We ran DFT (r2SCAN) on the tantalum nickel boride TaNiB2 [Pnma] and found that its negative of the reaction energy for N2 uptake is 4.15 eV per molecule and its N2 mass uptake (step 1) is 5.4 %.

We ran DFT (r2SCAN) on the Mn-Fe-Co compound Mn6FeCo [P4/mmm] and found that its negative of the reaction energy for N2 uptake is 3.10 eV per molecule and its N2 mass uptake (step 1) is 3.2 %.

When the Ta-Mn compound TaMn2 [P63/mmc] is calculated with DFT (r2SCAN), the negative of the reaction energy for N2 uptake is 5.35 eV per molecule and the N2 mass uptake (step 1) is 1.6 %.

We ran DFT (r2SCAN) on the Ta-Ir-Zn compound TaIr2Zn [I4/mmm] and found that its negative of the reaction energy for N2 uptake is 3.10 eV per molecule and its N2 mass uptake (step 1) is 1.1 %.